{"formula": "Al₂Ir", "sg": "P4/mmm", "xc": "TPSS", "remark": "doubtful: it includes the strain energy of another functional's geometry", "E_form [eV per atom]": -0.59}
{"formula": "LaLuO₃", "sg": "P3m1", "xc": "PW91", "E_form [eV per atom]": -3.43}
{"formula": "Mo₆Fe₁₁C₅", "sg": "C2/m", "xc": "DFT (PBE)", "E_form [eV per atom]": -0.02}
{"formula": "La₄Se₃", "sg": "R3̄m", "xc": "DFT (PBEsol)", "E_form [eV per atom]": -1.64}